Calculated properties

We ran r2SCAN+rVV10 on CdGe3I8 (#166) (remark: doubtful) and found that its orientationally averaged effective hole mass (harmonic average) is 1.078 m_e.
We ran vdW-DF3-opt2 on GeGaSbS (#156) and found that its atomic volume is 25.6 A^3/atom.
In the lab, RhV3 (Pm-3n) shows a band gap of 0 eV (A15, a metal, no gap). We ran DFT (r2SCAN) on A15 RhV3 and found that its calculated energy gap is 0.00 eV.
We ran HISS on the hafnium gold boride Hf2AuB2 (#65) and found that its DOS within ~0.2 eV of E_F is 0.310 states/eV per atom.